Simulation summary

Sc4GaN5 in C2/m by PET-MAD-S 1.6 (machine-learned potential) => volume 10.9 Å³/atom
CdMgZn₂O₄ in Pm by DFT (PBEsol) => volume 12.9 Å³/atom
LaLuCO in R3m, (11-20) facet, 7.1 Å thick film by r2SCAN meta-GGA (remark: doubtful: it includes the strain energy of another functional's geometry) => E_surf 1.35 J/m2
TaWCo₆ in P4/mmm, point defect Fe_{W}, substitution level 1/4 by DFT (PBEsol) => substitution energy 1.11 eV
Mg₄AsBr₃Cl₂ in P31m, point defect Te_{Br}, substitution level 1/9 by r2SCAN meta-GGA => cell parameter along the c axis 5.467 Å, average distance from the impurity site to the 3 nearest atoms 2.913 Å, volume change per atom 0.958 %
Ga3P2As in Imm2, (010) surface, 5.8 Å film by DFT-LDA => E_surf 1.01 J/m2
WMo in Cmmm, (010) facet, 11.2 Å thick film by DFT (PBEsol) => computed band gap E_g 0.00 eV
CdH₂O₂ in P-3m1, point defect Ca_{Cd}, substitution level 1/9 by r2SCAN+rVV10 => a-axis lattice constant 3.513 Å, cell parameter along the c axis 4.585 Å, average distance from the impurity site to the 6 nearest atoms 2.331 Å, volume change per atom 0.874 %